1. ZrTiGe (I4/mmm), W substituting for Ti, 1 in 10: rev-vdW-DF2 density of states within about 0.4 eV of the Fermi level 0.853 states/eV per atom
2. monoclinic TiHf₃S₅Se₃ (Cm, No. 8): rVV10 (remark: doubtful: it relaxed to a cell whose proportions differ from the given one's by over 8%) theoretical widest gap near the Fermi level 0.378 eV, theoretical gap between filled and empty levels 0.378 eV